* reduced-density amorphous InGaZnO4 (ρ = 4.75 g cm⁻³), O atom (bonded to 1 In and 3 Zn; 3.04 Å from the defect) at interstitial H (charge -1; as H on metal; nearest metals Zn at 1.7 Å, In at 2.1 Å, Zn at 2.9 Å, In at 2.9 Å and Ga at 3.3 Å): r2SCAN (remark: such values missed their lab check; a learned potential made the glass; usually not the lowest form at this charge) quadrupole coupling C_Q of ¹⁷O 3.78 MHz, field-gradient asymmetry η 0.14
* Sc adatom on Al-terminated L12 Al3Sc(110), bulk-terminated, minimum-surface-energy termination: r2SCAN (remark: not checked against measurements; its lowest form is Sc on Al's site plus Al adatom; uses lower magnetic states in which it wasn't relaxed) Vineyard attempt frequency (along [001]) 28 THz, magnitude of the saddle's imaginary frequency (along [001]) 2.8 THz
* amorphous indium gallium zinc oxide with an atomic ratio of In:Ga:Zn = 2:1:3, O atom (neighbours Zn at 1.96 Å (which has 4 O), In at 2.05 Å (4 O), Zn at 2.13 Å (5 O), In at 2.15 Å (6 O); 3.6 Å from the defect) at an O vacancy holding one H (charge -1; as H on metal; the missing O was bonded to 1 In and 2 Zn; nearest metals Zn at 1.9 Å, Zn at 2.2 Å, In at 2.4 Å, In at 2.8 Å and Zn at 3.1 Å): HSE06 ΔSCF on r2SCAN geometries (remark: not checked against measurements; a learned potential made the glass; it may ionize in a larger cell; metals trap two of the electrons, and in HSE06 such forms are almost never as stable as charge +1; without the cell's charged background, about 0.2 eV higher per unit of positive charge) core-level O 1s binding-energy shift (relative to its element's mean in the defect-free film) -0.90 eV
* clean (100) surface of TiN, reaction HfCp2Me2 → C12H15Hf* + H* (by C-H scission, with the H going to the surface's N; HfCp2Me2 = bis(cyclopentadienyl)dimethylhafnium), A = 1.16 nm² per cell: r2SCAN+rVV10 length of the new H-N bond in the product 1.04 Å
* the aqueous conversion of [Cu(C3H4N2)2]⁺ (linear, singlet, ligand bound by 2 ring N, protonated at ring N ×2) to [Cu(C3H4N2)2(H2O)]⁺ (T-shaped, singlet, ligand bound by 2 ring N, protonated at ring N ×2), balanced by liquid water; ligand, in any protonation state: imidazole: PBE0-D3(BJ)/SMD//B3LYP-D4 with no outer waters (remark: not checked against measurements) standard Gibbs energy change at 25 °C 12.8 kJ/mol
* the aqueous equilibrium [Fe(H2O)6]³⁺ + C2H2N3⁻ ⇌ [Fe(C2H3N3)(OH)(H2O)4]²⁺ + H2O, ligand, in any protonation state: 1,2,4-triazole: ωB97M-V/SMD//B3LYP-D4 with 12 explicit outer waters (remark: this method missed its lab check; the method's mean absolute error on like measurements is 1.8 log units) log10 of the binding constant at 25 °C 8.3, standard Gibbs energy of reaction at 25 °C -47.6 kJ/mol
* atomic Cl adsorbed on bare CoSi2(111), ending in a Si-Co-Si trilayer, coverage 0.91 per nm²: r2SCAN+rVV10 net Bader charge on the adsorbate -0.68 e, work function change on adsorption -0.11 eV, magnitude of the adsorbate's Hirshfeld spin moment 0.00 μB
* O vacancy in the vicinity of the a-InGaZnO4/a-HfO2 interface, 1.0 Å into the a-InGaZnO4 from interface 1: TASK (remark: one site in one model; shallow levels aren't counted; includes a wider rearrangement of the stack; a lower structure may be missing) stable charge across the gap of amorphous InGaZnO4 2 e